{"compound": "iron–oxygen vacancy pair (Fe on the Ti site) located at the 180° (100) domain boundary in tetragonal BaTiO₃", "system": "a and b fixed to the SrTiO₃ lattice, charge state +1, defect pair at (0.5, 0.5, 0.5) and (0.5, 0, 0.5) in the nonpolar parent cell, wall area 65 Å² per pair, wall kept planar during motion", "method": "r2SCAN+rVV10", "remark": "not checked against measurements; sensitive to the k-mesh; uncorrected for its images' field, which can attract the wall", "energy barrier for the domain wall to step through the defect in the easier direction [eV]": 0.176, "E_b (wall step through the defect, harder direction) [eV]": 0.176, "maximum cumulative energy rise as the domain wall passes the defect, easier direction [eV]": 0.304, "overall energy barrier for the domain wall to pass the defect, harder direction [eV]": 0.304}